When cubic barium stannate is calculated with RPA@r2SCAN, the formation energy is -2.53 eV per atom. We ran PBEsol on CeSeBr (P4/nmm) and found that its formation energy is -1.74 eV per atom. We ran revTPSS on NiAs-type SnIr and found that its formation energy is -0.22 eV per atom. When antiperovskite TlTi₃N is calculated with PET-OMat-S (machine-learned potential), the formation energy is -0.79 eV per atom. When In₂Sc₆CN (P4/mmm) (2 + 2 superlattice) is calculated with r2SCAN, the formation energy is -1.07 eV per atom. When AlTlPAs (Pmm2) is calculated with PBEsol, the formation energy is -0.11 eV per atom. When AgFeY₂ (P4/mmm) is calculated with PET-OMat-S (machine-learned potential), the formation energy is -0.11 eV per atom. When rhombohedral nickel carbide is calculated with PET-OMat-S (machine-learned potential), the formation energy is 0.03 eV per atom. In experiments on Ni3C (hexagonal, R-3c), the formation enthalpy is 36 kJ/mol (298 K).